Simulation summary

compound & space group & system & method & remark & result \\
\hline
Nb$_8$Mn$_{12}$Be$_3$Al & P2/m & (10$\bar{2}$) slab & r2SCAN & - & γ$_{surf}$ 2.49 J/m2 \\
Cs$_4$InSn$_2$Bi & C2/c & - & r2SCAN & - & formation energy from the elements -0.41 eV per atom \\
SrSc2O2 & I4/mmm & - & r2SCAN & - & magnetic moment 0.00 μB per atom \\
Cu$_2$Ni$_3$S$_4$ & R$\bar{3}$m & - & r2SCAN+rVV10 & the magnetic order is undecided & magnetic moment 0.00 μB per atom \\
BeB$_9$O$_{13}$(OH)$_3$ & P1 & - & Slack's formula on r2SCAN's elastic constants & - & κ$_{lat}$ at 300 K from Slack's equation 37.5 W/m-K \\
Cd$_2$SiO$_4$ & I4/mmm & - & r2SCAN & - & volume per atom 10.4 Å^3/atom \\
Li$_2$VO$_2$F & Cmcm & - & r2SCAN+U & - & magnetic moment 0.00 μB per atom \\
FeNiSbAs & P2$_1$/m & (011) slab & r2SCAN & - & work function 4.79 eV \\
Ba$_3$TeS$_2$ & Pnma & compare: mixture & RPBE & - & volume V from the Hammer–Hansen–Nørskov functional (RPBE) 38.21 Å^3/atom; energy of formation E$_f$ at the RPBE level -1.949 eV per atom \\
LaCo$_2$C$_2$ & P4/mbm & - & r2SCAN & - & highest magnetic moment on any atom 0.57 μB; magnetization 0.00 T; magnitude of the spin polarisation P at the Fermi energy 0.00 %; min(E$_{non}$-FM) − E$_{FM}$ -15.7 meV per magnetic atom \\
Sr$_3$N$_2$ & R$\bar{3}$c & - & r2SCAN & - & G 27 GPa; Young modulus 70 GPa \\
MgFeMoO$_4$ & Imm2 & - & HSE06 & - & formation energy from the elements -2.06 eV per atom \\
In$_3$WO$_6$ & P$\bar{1}$ & - & r2SCAN+U & - & calculated smallest direct band-gap energy E$_g$,dir 0.32 eV \\
Y$_5$N$_4$ & R$\bar{3}$m & - & r2SCAN & - & formation energy from the elements -1.58 eV per atom \\
MgCu$_2$As$_2$ & P$\bar{3}$m1 & - & r2SCAN+rVV10 & - & mass density 5.83 g cm⁻³; decomposition energy ΔE$_d$ (compound minus competing phases) 83 meV per atom; E$_{coh}$ 3.43 eV per atom; total DOS at the Fermi energy 0.41 per eV per atom \\
PO & P$\bar{3}$m1 & - & r2SCAN+rVV10 & - & mass density 2.30 g cm⁻³; decomposition energy ΔE$_d$ (compound minus competing phases) 621 meV per atom; E$_{coh}$ 4.09 eV per atom \\
Ag$_3$InHfO$_5$ & C2/m & - & r2SCAN & - & formation energy from the elements -1.62 eV per atom \\
Co$_3$Cu$_5$ & P$\bar{3}$m1 & - & r2SCAN & - & bulk modulus B 181 GPa \\
Sc$_3$AlC$_2$OF$_2$ & P6$_3$mc & - & r2SCAN & - & formation energy from the elements -2.32 eV per atom \\
Ag$_3$ZnO$_2$ & Pmm2 & - & r2SCAN & - & formation energy from the elements -0.58 eV per atom \\
ZrTiCr$_2$As$_2$ & Pmc2$_1$ & - & r2SCAN & - & formation energy from the elements -0.71 eV per atom \\
MoCoPt$_2$ & C2/m & - & r2SCAN & - & mass density 15.98 g cm⁻³; decomposition energy ΔE$_d$ (compound minus competing phases) 34 meV per atom; E$_{coh}$ 5.69 eV per atom; total DOS at the Fermi energy 0.63 per eV per atom \\
LaF$_3$ & P6$_3$/m & - & DD-RSH-CAM with spin-orbit coupling & - & calculated energy by which the lowest direct gap exceeds the band gap with the DD-RSH-CAM functional 0.00 eV \\
Cr$_2$SnO$_5$ & Cmcm & - & r2SCAN+U+rVV10 & - & mass density 5.34 g cm⁻³; decomposition energy ΔE$_d$ (compound minus competing phases) 122 meV per atom \\